First-principles data

At the r²SCAN+rVV10 level, BaLu2Se4 (Pnma) shows a m*h,a of 0.31 m₀, a hole effective mass along [001] of 1.3 m₀ and a b-axis hole effective mass of 1.9 m₀.
According to r2SCAN, BLaSe3 (P21/c) has a m*h,a of 0.34 m₀, a b-axis hole effective mass of 1.1 m₀ and an out-of-plane hole effective mass (⊥ ab) of 1.4 m₀.
At the r2SCAN level, CsF6PdRb (P3m1) shows a hole effective mass mh* in the (001) plane of 28 m₀ and a hole effective mass along [001] of 5.9 m₀.
According to r²SCAN+rVV10, CaGeTe2 (R-3m) has a hole effective mass mh* in the (001) plane of 0.74 m₀ and a hole effective mass along [001] of 1.1 m₀.
At the r2SCAN level, sodium tetrahydroxyzincate (P21/c) shows an effective hole mass along a direction 19° from the a axis of 6.4 m₀, a b-axis hole effective mass of 17 m₀ and a hole effective mass at 19° from the normal to the ab plane of 19 m₀.
At the r2SCAN level, As4Ba3In2O16 (P21/c) shows a b-axis hole effective mass of 3.8 m₀, an effective hole mass along a direction 5° from the a axis of 9.9 m₀ and a hole effective mass at 5° from the normal to the ab plane of 27 m₀.
According to r2SCAN, F12Na6V (P-1) has an effective hole mass mh parallel to [10−1] of 40 m₀.
At the r²SCAN+U level, O9Sr3Ti2V (C2/m) shows a mh* at 18° from [10−1] of 2.0 m₀ and a b-axis hole effective mass of 2.3 m₀.
According to r2SCAN, ThHfN2Se (P21/m) has a b-axis hole effective mass of 0.49 m₀, a mh* at 4° from [101] of 1.1 m₀ and an effective hole mass mh parallel to [10−1] of 1.4 m₀.
According to r²SCAN+rVV10, CdMg2Se2Te (Cmc21) has a m*h,a of 0.94 m₀, a b-axis hole effective mass of 1.9 m₀ and a hole effective mass along [001] of 2.1 m₀.
According to r2SCAN, As2O5 (P41212) has a hole effective mass mh* in the (001) plane of 6.5 m₀ and a hole effective mass along [001] of 3.5 m₀.
At the r2SCAN level, CsHSeO4 (P21/c) shows a b-axis hole effective mass of 13 m₀ and a hole mass 6° off the c-axis of 23 m₀.
At the r²SCAN+rVV10 level, BaMgS3Sr (Pnma) shows a hole effective mass along [001] of 0.66 m₀, a m*h,a of 1.7 m₀ and a b-axis hole effective mass of 2.7 m₀.
At the r2SCAN level, BiGaO2S (P4mm) shows a hole effective mass mh* in the (001) plane of 0.69 m₀ and a hole effective mass along [001] of 2.4 m₀.
At the r²SCAN+rVV10 level, Br4CsTlZn (P21/m) shows a hole effective mass mh* at 5° from the (100) normal of 0.75 m₀, a hole mass 5° off the c-axis of 1.4 m₀ and a b-axis hole effective mass of 3.9 m₀.
At the r2SCAN level, EuMo4O16Rb5 (P2/m) shows a mh* at 9° from [101] of 3.6 m₀ and a mh* at 3° from [10−1] of 11 m₀.
At the r²SCAN+U level, LiO2Ti (Fddd) shows a hole effective mass along [001] of 1.7 m₀, a m*h,a of 4.9 m₀ and a b-axis hole effective mass of 16 m₀.
According to r²SCAN+U, CrO6TlW (P312) has a hole effective mass mh* in the (001) plane of 4.3 m₀ and a hole effective mass along [001] of 10 m₀.
At the r²SCAN+U level, Li4MnO12VW2 (P1) shows a mh* at 4° from [110] of 11 m₀ and a mh* at 8° from [1−10] of 13 m₀.
At the r2SCAN level, Ca2HfS4 (Cmmm) shows a hole effective mass along [001] of 0.34 m₀, a b-axis hole effective mass of 1.4 m₀ and a m*h,a of 1.6 m₀.
According to r²SCAN+rVV10, C6H6ClNO2 (P21/m) has a b-axis hole effective mass of 0.99 m₀ and a mh* at 2° from [10−1] of 16 m₀.
According to r²SCAN+rVV10, C6H4CoN4O2 (P212121) has a m*h,a of 7.9 m₀.
At the r2SCAN level, AgRuO4 (P-1) shows a mh* at 18° from [1−10] of 0.68 m₀, a mh* at 7° from [101] of 2.5 m₀ and a mh* at 12° from [11−1] of 10 m₀.
According to r²SCAN+rVV10, Br6In2NaSc (R3) has a hole effective mass mh* in the (001) plane of 3.0 m₀ and a hole effective mass along [001] of 1.1 m₀.